Calculated properties

ordered In0.6Al0.4P (space group C2, monoclinic)
functional: MS0
hole effective mass (harmonic mean over directions): 0.290 m0

ordered Mg2Si0.75Ge0.25O4 (space group Pm, monoclinic)
functional: GGA-PBEsol
hole effective mass (harmonic mean over directions): 2.139 m0
energy of mixing ΔE_mix (reference states: Mg2SiO4 and Mg2GeO4, both in space group Pnma): 2.308 meV per atom

GaAlS3 (space group R3c, rhombohedral)
functional: DFT-LDA
hole effective mass (harmonic mean over directions): 0.587 m0
isotropic shear modulus μ (Hill approximation): 47.62 GPa
Hill-averaged Young's modulus: 123.9 GPa
elastic stiffness constant C11: 180.1 GPa
elastic stiffness constant C12: 80.00 GPa
elastic stiffness constant C13: 58.54 GPa

ordered Sn0.25Si0.75AsS (space group P1, triclinic)
functional: r2SCAN+D3(BJ)
hole effective mass (harmonic mean over directions): 1.827 m0

SrAg2SeTe (space group P3m1, trigonal)
functional: r²SCAN
hole effective mass (harmonic mean over directions): 0.293 m0

ordered Sn0.5Ge0.25Si0.25O2 (space group Imm2, orthorhombic)
functional: MS-PBEl
hole effective mass (harmonic mean over directions): 1.390 m0

ordered W0.5Mo0.5Te2 (space group Cmm2, orthorhombic), ultrathin sheet, 3 layers thick
functional: r2SCAN+rVV10
remark: doubtful
hole effective mass (harmonic mean over directions): 0.493 m0

RbCrSe2 (space group P-3m1, trigonal)
functional: GGA-PBEsol
hole effective mass (harmonic mean over directions): 2.199 m0
largest single-site spin moment (m_max): 2.880 Bohr magnetons